[HSE06] LaCuGe (space group P-6m2, No. 187), (0001) in-plane biaxial strain of -0.75% (remark: without LO-TO splitting): top zone-centre optical mode = 218 cm⁻¹
[HSE06] wurtzite-stannite Ag2HgSnSe4: calculated minimum direct energy gap = 0.464 eV
[PBEsol] CaBeAsH (space group P3m1, No. 156): stiffness matrix element C13 = 27.28 GPa, stiffness matrix element C33 = 98.93 GPa, stiffness matrix element C44 = 54.43 GPa, isotropic Poisson ratio (VRH) = 0.178, longitudinal wave velocity of the polycrystalline aggregate = 6.214 km s⁻¹, shear sound speed (polycrystalline) = 3.889 km s⁻¹
[PBEsol] AgAuGa2Te8 (space group P-1): electronic DOS in a window of about ±0.4 eV centered on the Fermi energy = 0.509 states/eV per atom
[PBEsol+DMFT] OsAg2CuO4 (space group P2/m, No. 10): long-time d-shell moment in the paramagnet (maximum over sites) = 0.484 μB, instantaneous d-shell moment (maximum over sites) = 0.909 μB, mass enhancement m*/m = 1.812
[PBEsol] LuMg2La (space group Fm-3m, No. 225): average volume per atom = 27.3 A^3/atom
[r2SCAN] AuSnSb (space group P4/nmm, No. 129) (remark: doubtful): electronic DOS in a window of about ±0.4 eV centered on the Fermi energy = 0.323 states/eV per atom, relative energy E_rel (reference: F-43m ordering) = 11.04 meV atom⁻¹
[r2SCAN] Sc4BiSe3 (space group Pmmm, No. 47), [010] axis strained by +2.4%, remaining dimensions unchanged: mean nearest-neighbor separation = 2.761 Å, minimum first-shell distance around Bi = 2.884 Å, distance from Bi to its farthest first-shell neighbor = 2.932 Å